## SnS2, sheet, two layers, turned 180°, S over Sn
DFT (LDA) results
binding energy of the two layers: 0.173 J/m²

## InGaS2, 2D form, 180°-twisted bilayer, S-on-S stacking
PBE+D3(BJ) results
binding energy of the two layers: 0.185 J/m²

## AsSbSe2Te, 2D form, bilayer, parallel stacking, Se over Se
SevenNet-0+D3(BJ) (machine-learned potential) results
binding energy of the two layers: 0.247 J/m²

## GaSe, sheet, two layers, turned 180°, Se over Se
PBE+D3(BJ) results
binding energy of the two layers: 0.196 J/m²

## SbBiSeTe2, 2D form, 180°-twisted bilayer, Te-on-Te stacking
PET-MAD-S 1.6+D3(BJ) (machine-learned potential) results
binding energy of the two layers: 0.189 J/m²

## Zn2PI, 2D form, parallel-stacked bilayer, I on top of P
PBE+D3(BJ) results
binding energy of the two layers: 0.228 J/m²

## MoS2, sheet, two layers, parallel, S over a hollow
PET-MAD-S 1.6+D3(BJ) (machine-learned potential) results
binding energy of the two layers: 0.441 J/m²

## Sb2Se2Te, sheet, two layers, turned 180°, Se over Sb
PBE+D3(BJ) results
binding energy of the two layers: 0.412 J/m²

## InTe, 2D form, bilayer, parallel stacking, Te over Te
PET-OMat-S+D3(BJ) (machine-learned potential) results
binding energy of the two layers: 0.172 J/m²

## Tl2O, 2D form, parallel-stacked bilayer, Tl on top of O
PBEsol+D3(BJ) results
binding energy of the two layers: 0.706 J/m²

## ZrS2, 2D form, 180°-twisted bilayer, S-on-S stacking
DFT (LDA) results
binding energy of the two layers: 0.111 J/m²

## PbI2, 2D form, untwisted bilayer, I over a subsurface I site of the other layer
PBE+D3(BJ) results
binding energy of the two layers: 0.192 J/m²